Ca$_3$PbH$_2$ (#63)
functional: SevenNet-l3i5 (machine-learned potential)
K$_0$: 33 GPa

LaAgSeSO8 (P3m1), +1.2% biaxial strain in the (0001) plane
functional: r2SCAN
calculated energy gap: 3.05 eV

TaMo (Pm-3m)
functional: r2SCAN
heat of formation: -0.20 eV/atom

NiCo$_3$B$_2$ (#42)
functional: SOGGA
electronic density of states near the Fermi level (within about 0.2 eV): 1.237 states/eV per atom
spin polarisation of the electronic states near the Fermi level: -54.68 %
maximum spin magnetic moment on a single atom: 0.882 μB